DFT results

According to DFT-LDA, P substituting for Te (next to 6 Ge) in Sc2Ge2Te5 (P-3m1) (1 in 20) (remark: doubtful: it includes the strain energy of another functional's geometry) has a ΔE_sub of 0.5 eV.

At the PET-OMat-S (machine-learned potential) level, a Zn-on-Al substitution in A15 Nb₃Al (Pm3̄n) (site fraction 1/8) shows a ΔE_sub of 0.8 eV.

According to MACE-MPA-0 (machine-learned potential), a Mo-on-Fe substitution (site 1 of 2) in Fe₂CoNiB₄ (Pm) (site fraction 1/8) has a ΔE_sub of 0.6 eV.

According to DFT-LDA, O substituting for N in Na2NBr (P-6m2) (1 in 8) (remark: doubtful: it includes the strain energy of another functional's geometry) has a ΔE_sub of -1.8 eV.

According to PET-MAD-S 1.6 (machine-learned potential), a Sn-on-Hf substitution in Hf₂TiN₃ (I4/mmm) (site fraction 1/10) has a ΔE_sub of 5.8 eV.

According to SCAN, Sb at a substitutional site (site 1 of 2) in 4H-Ge (site fraction 1/32) (remark: doubtful) has a ΔE_sub of 0.7 eV.

According to DFT (PBEsol), an In-on-Ge substitution in SiGeN₂O (P2₁) (site fraction 1/6) (remark: doubtful: it includes the strain energy of another functional's geometry) has a ΔE_sub of 2.6 eV.

According to DFT-LDA, a Mg-on-Ag substitution in CsRbAgInBr₆ (F4̄3m) (site fraction 1/4) (remark: doubtful: it includes the strain energy of another functional's geometry) has a ΔE_sub of -2.8 eV.

At the PET-OMat-S (machine-learned potential) level, Co at a substitutional site in Pd (site fraction 1/27) shows a ΔE_sub of 0.0 eV.

At the DFT (PBEsol) level, an Al-on-Ni substitution in NiCu₂ (Fm3̄m) (site fraction 1/8) shows a ΔE_sub of -0.8 eV.

According to DFT (PBEsol), an In-on-Ni substitution in ilmenite NiTiO₃ (site fraction 1/8) (remark: not the ground state) has a ΔE_sub of -1.2 eV.

According to MACE-MPA-0 (machine-learned potential), a Sb-on-Ge substitution (site 5 of 5) in Ge₅Si₇ (P1) (site fraction 1/10) has a ΔE_sub of 0.5 eV.

According to DFT (PBEsol), a F-on-O substitution (3-fold site) in ordered Ba₀.₅Ca₀.₅TiO₃ (Amm2) (site fraction 1/18) has a ΔE_sub of -0.3 eV.

At the DFT (PBEsol) level, a Sb-on-Se substitution in Te₅Se (C2) (site fraction 1/6) shows a ΔE_sub of 0.0 eV.

At the PET-OMat-S (machine-learned potential) level, an As-on-C substitution (site 4 of 4) in ordered Sn₀.₂₅Si₁.₂₅Ge₀.₅C (P3m1) (site fraction 1/12) shows a ΔE_sub of 0.2 eV.

At the PET-OMat-S (machine-learned potential) level, Zn substituting for Li in LiPt2Sn (P63/mmc) (1 in 8) shows a ΔE_sub of 0.5 eV.

According to DFT (PBE), an Al-on-Si substitution in B20 CoSi (P2₁3) (site fraction 1/16) has a ΔE_sub of 0.1 eV.

According to DFT (PBEsol), an Al-on-Si substitution in SiC (Imm2) (-3% (110) epitaxial strain, dopant fraction 1/16) has a ΔE_sub of 2.0 eV.

According to PET-MAD-S 1.6 (machine-learned potential), a B-on-C substitution (site 1 of 6) in SnSi₅C₆ (P3m1) (site fraction 1/18) has a ΔE_sub of 1.9 eV.

At the DFT-LDA level, an Ag-on-Li substitution in wurtzite LiBr (site fraction 1/18) shows a ΔE_sub of 2.7 eV.

According to PET-MAD-S 1.6+D3(BJ) (machine-learned potential), a Nb-on-W substitution (next to 1 Se and 5 Te) in WSeTe (Cm) (site fraction 1/8) has a ΔE_sub of -1.5 eV.

According to DFT (PBE), a B-on-C substitution (next to 6 Hf) in Hf₃TaC₄ (R3̄m) (site fraction 1/16) has a ΔE_sub of 1.2 eV.

At the PET-OMat-S (machine-learned potential) level, a Si-on-Ga substitution (site 2 of 2) in ordered In₀.₅GaAl₀.₅O₃ (R3) (site fraction 1/8) shows a ΔE_sub of -1.1 eV.

According to DFT-LDA, a Te-on-As substitution in a sheet of WAsBr (+2% in-plane biaxial strain, 1 in 12 substituted) (remark: doubtful: it includes the strain energy of another functional's geometry) has a ΔE_sub of -0.2 eV.